Calculated properties

vacancy of O at the head-to-tail 90° domain wall on (011) in polar orthorhombic (Pca21) HfO2, a twin that exchanges b and c, by the operation (a,c,b), charge 0, defect at (0.25, 0.75, 0.75) of the non-polar parent's cell, 3-fold O site, one defect per 74 Å² of wall, wall moving with oxygen staying in its cation tetrahedron
functional: r²SCAN+rVV10
remark: not checked against measurements
clean-wall barrier for an equal wall area: 0.069 eV

a proton bound to O at the 180° domain wall on (010) in polar orthorhombic (Pca21) Hf0.5Zr0.5O2, with the tetragonal pattern reversed and the polar layers in register, which is locally Pbca, cations ordered in planes that alternate along c, charge +1, defect at (0.25, 0.25, 0.25) of the non-polar parent's cell, 4-fold O site, one defect per 53 Å² of wall, wall moving with oxygen crossing the cation plane
functional: r²SCAN on r²SCAN+rVV10 geometries
remark: not checked against measurements
clean-wall barrier for an equal wall area: 0.774 eV

Sc_Al–V_N pair at the 180° domain wall lying in the (11-20) plane of wurtzite AlN, armchair-type inversion boundary, defect complex of charge +1 at fractional coordinates (0.333, 0.667, 0) and (-0.333, 0.333, 0) of the nonpolar parent phase, one per 107 Å² of wall, flat-wall motion imposed
functional: r²SCAN on r²SCAN+rVV10 geometries
remark: not checked against measurements
clean-wall barrier for an equal wall area: 2.048 eV

Y_Hf–V_O pair at the 180° domain wall lying in the (100) plane of the polar o-phase (Pca2₁) of Hf0.5Zr0.5O2, with the tetragonal pattern reversed and the polar layers in register, cations ordered in planes that alternate along c, charge +1, defect at (0, 0, 0) and (-0.25, -0.25, -0.25) of the non-polar parent's cell, 3-fold O site, one defect per 51 Å² of wall, wall moving with oxygen crossing the cation plane
functional: LDA on r²SCAN+rVV10 geometries
remark: not checked against measurements
clean-wall barrier for an equal wall area: 0.138 eV

La_Hf–V_O pair at the 180° domain wall lying in the (100) plane of the polar o-phase (Pca2₁) of Hf0.5Zr0.5O2, with the tetragonal pattern reversed and the polar layers in register, cations ordered in planes that alternate along c, charge +1, defect at (0, 0, 0) and (-0.25, -0.25, -0.25) of the non-polar parent's cell, 3-fold O site, one defect per 51 Å² of wall, wall moving with oxygen crossing the cation plane
functional: r²SCAN+rVV10
remark: not checked against measurements
clean-wall barrier for an equal wall area: 0.112 eV

Si in place of Al at the 180° domain wall on (10-10) in wurtzite AlN, the zigzag inversion boundary IDB*, at -2% biaxial strain across the polar axis, charge +1, one defect per 92 Å² of wall, wall moving held flat
functional: PBEsol on r²SCAN+rVV10 geometries
remark: not checked against measurements
clean-wall barrier for an equal wall area: 3.561 eV

N-for-O substitution at a (011)-plane 90° domain wall with head-to-tail polarization in the Pca2_1 phase of Hf0.5Zr0.5O2, a twin that exchanges b and c, by the operation (a,c,b), cations ordered in planes that alternate along a, charge -1, defect at (0.25, 0.75, 0.75) of the non-polar parent's cell, 3-fold O site, one defect per 75 Å² of wall, wall moving with oxygen staying in its cation tetrahedron
functional: LDA on r²SCAN+rVV10 geometries
remark: not checked against measurements
clean-wall barrier for an equal wall area: 0.088 eV

proton bound to O at the 180° domain wall on (100) in tetragonal BaTiO3, a and b fixed to the SrTiO3 lattice, q = +1, defect site (0.5, 0, 0.5) in the paraelectric reference cell, 65 Å² of wall per defect, wall kept planar as it moves
functional: r²SCAN+rVV10
remark: not checked against measurements
clean-wall barrier for an equal wall area: 0.296 eV

B in place of Al paired with O in place of N at the 180° domain wall on (10-10) in wurtzite AlN, the zigzag inversion boundary IDB*, charge +1, defect at (0.333, 0.667, 0) and (-0.333, 0.333, 0) of the non-polar parent's cell, one defect per 93 Å² of wall, wall moving held flat
functional: PBEsol on r²SCAN+rVV10 geometries
remark: not checked against measurements
clean-wall barrier for an equal wall area: 2.868 eV

tetragonal BaTiO3 with a barium vacancy at a 180° domain wall on the (100) plane, a and b fixed to the SrTiO3 lattice, q = -2, defect site (0, 0, 0) in the paraelectric reference cell, 65 Å² of wall per defect, wall kept planar as it moves
functional: HSE06 on r²SCAN+rVV10 geometries
remark: not checked against measurements; may not be converged with the cell's length
clean-wall barrier for an equal wall area: 0.413 eV

proton bound to O at the 180° domain wall on (11-20) in R3c LiNbO3, Y-type wall, q = +1, defect at (0.25, 0.625, 0.875) in the rhombohedral cell of the paraelectric parent, 82 Å² of wall per defect
functional: r²SCAN on r²SCAN+rVV10 geometries
remark: not checked against measurements
clean-wall barrier for an equal wall area: 0.214 eV

Gd_Hf at the 180° domain wall on (010) in polar orthorhombic HfO2 (space group Pca2_1), with the tetragonal pattern reversed and the polar layers in register, which is locally Pbca, charge -1, defect at (0, 0, 0) of the non-polar parent's cell, one defect per 53 Å² of wall, wall moving with oxygen staying in its cation tetrahedron
functional: PBEsol on r²SCAN+rVV10 geometries
remark: not checked against measurements
clean-wall barrier for an equal wall area: 1.937 eV

In_Hf at the 180° domain wall on (010) in polar orthorhombic Hf0.5Zr0.5O2 (space group Pca2_1), Pbca-like wall with tetragonal mode reversed and polar layers in registry, layered cation order along c, q = -1, defect at (0, 0, 0) in the nonpolar parent cell, one defect per 53 Å² of wall, wall motion with O passing through the cation plane
functional: r²SCAN on r²SCAN+rVV10 geometries
remark: not checked against measurements
clean-wall barrier for an equal wall area: 0.774 eV

F in place of O at the 180° domain wall on (11-20) in R3c LiNbO3, the Y wall, charge +1, defect at (0.875, 0.25, 0.625) of the non-polar parent's rhombohedral cell, one defect per 82 Å² of wall
functional: r²SCAN on r²SCAN+rVV10 geometries
remark: not checked against measurements
clean-wall barrier for an equal wall area: 0.214 eV

La_Hf–V_O pair at the 180° domain wall lying in the (010) plane of the polar o-phase (Pca2₁) of HfO2, Pbca-type DW (tetragonal-mode reversal, no polar-layer shift), charge state +1, complex at (0, 0, 0) and (-0.25, -0.25, -0.25) of the nonpolar parent, 3-coordinate O site, 53 Å² of DW per complex, DW migration with O crossing the cation plane
functional: LDA on r²SCAN+rVV10 geometries
remark: not checked against measurements
clean-wall barrier for an equal wall area: 0.840 eV

Zr_Hf at the 180° domain wall on (010) in polar orthorhombic Hf0.5Zr0.5O2 (space group Pca2_1), with the tetragonal pattern kept and the polar layers in register, cations ordered in planes that alternate along c, at -2% biaxial strain across the polar axis, charge 0, defect at (0, 0, 0) of the non-polar parent's cell, one defect per 53 Å² of wall, wall moving with oxygen staying in its cation tetrahedron
functional: PBEsol on r²SCAN+rVV10 geometries
remark: not checked against measurements
clean-wall barrier for an equal wall area: 0.130 eV

H in place of O at the 180° domain wall on (100) in polar orthorhombic (Pca21) HfO2, with the tetragonal pattern reversed and the polar layers in register, charge +1, defect at (0.25, 0.75, 0.25) of the non-polar parent's cell, 3-fold O site, one defect per 51 Å² of wall, wall moving with oxygen crossing the cation plane
functional: r²SCAN on r²SCAN+rVV10 geometries
remark: not checked against measurements
clean-wall barrier for an equal wall area: 0.090 eV

Al_Hf–V_O pair at the 180° domain wall lying in the (010) plane of the polar o-phase (Pca2₁) of Hf0.5Zr0.5O2, tetragonal distortion pattern retained, polar layers in registry, alternating cation planes along [001], q = +1, defect pair at fractional coordinates (0, 0, 0) and (-0.25, -0.25, -0.25) of the nonpolar parent, 3-coordinate O site, 53 Å² of wall per pair, wall migration without oxygen leaving its cation tetrahedron
functional: PBEsol on r²SCAN+rVV10 geometries
remark: not checked against measurements
clean-wall barrier for an equal wall area: 0.127 eV

wurtzite GaN with Sc on an Ga site and O on an N site, paired, at the 180° domain wall on (21-30), IDB* structure, kink-kink separation 2.5 cells, kink-mediated wall motion using the existing kinks, charge q = +1, defect at (0.333, 0.667, 0) + (0.333, 0.667, -0.5) in nonpolar-parent fractional coordinates, areal density 1/(87 Å²) on the wall
functional: r²SCAN+rVV10
remark: not checked against measurements
clean-wall barrier for an equal wall area: 1.138 eV

N in place of O at the 180° domain wall on (100) in polar orthorhombic (Pca21) ZrO2, with the tetragonal pattern kept and the polar layers in register, charge -1, defect at (0.25, 0.75, 0.25) of the non-polar parent's cell, 3-fold O site, one defect per 51 Å² of wall, wall moving with oxygen staying in its cation tetrahedron
functional: r²SCAN on r²SCAN+rVV10 geometries
remark: not checked against measurements; depends on the cell's width
clean-wall barrier for an equal wall area: 0.182 eV

C substituting for N at the 180° domain wall on (10-10) in wurtzite AlN, IDB* (zigzag), biaxial (0001) strain of +2%, defect charge state -1, areal density on the wall 1/(93 Å²), wall motion with no bowing or kinks allowed
functional: HSE06 on r²SCAN+rVV10 geometries
remark: not checked against measurements
clean-wall barrier for an equal wall area: 2.491 eV

Gd in place of Hf paired with a vacancy of O at the 180° domain wall on (010) in polar orthorhombic (Pca21) Hf0.5Zr0.5O2, with the tetragonal pattern kept and the polar layers in register, cations ordered in planes that alternate along c, charge +1, defect at (0, 0, 0) and (0.25, -0.25, 0.25) of the non-polar parent's cell, 3-fold O site, one defect per 53 Å² of wall, wall moving with oxygen staying in its cation tetrahedron
functional: PBEsol on r²SCAN+rVV10 geometries
remark: not checked against measurements
clean-wall barrier for an equal wall area: 0.127 eV

Ta in place of Hf paired with N in place of O at the 180° domain wall on (010) in polar orthorhombic (Pca21) Hf0.5Zr0.5O2, tetragonal distortion pattern retained, polar layers in registry, alternating cation planes along [001], q = 0, defect pair at fractional coordinates (0, 0, 0) and (0.25, -0.25, 0.25) of the nonpolar parent, 3-coordinate O site, 53 Å² of wall per pair, wall migration without oxygen leaving its cation tetrahedron
functional: LDA on r²SCAN+rVV10 geometries
remark: not checked against measurements
clean-wall barrier for an equal wall area: 0.080 eV

O substituting for N at the 180° domain wall on (21-30) in wurtzite AlN, IDB* wall with one kink per 2.5 unit cells, moving by kink propagation, q = +1, wall area per defect 123 Å²
functional: r²SCAN on r²SCAN+rVV10 geometries
remark: not checked against measurements
clean-wall barrier for an equal wall area: 1.519 eV